Calculated properties

| formula | case | functional | remark | result |
|---|---|---|---|---|
| bare α-Al2O3(0001) | surface Al atom (bonded to 3 O, and to N of the adsorbate; 0.4 Å above the adsorbate-free surface's top heavy atom) beside intact adsorbed SiH3(NiPr2), coverage 0.73 per nm² | PBEsol ΔSCF on r2SCAN+rVV10 geometries | its lab check passed, but had no case like this; at best metastable, as a reacted form is lower | Al 2p3/2 chemical shift referenced to the substrate's own Al 2p3/2 line -0.34 eV |
| antipolar Pbca ZrO₂ (001) slab in vacuum (5 cation layers) | clean slab, indexed to a 10.1 × 5.3 × 5.1 Å bulk cell | r2SCAN+rVV10 | this method missed its lab check | cation interlayer relaxation Δd_1,2 vs. bulk (counted from the surface inward, top and bottom averaged) -1.6 %; cation interlayer relaxation Δd_2,3 vs. bulk (counted from the surface inward, top and bottom averaged) 0.0 % |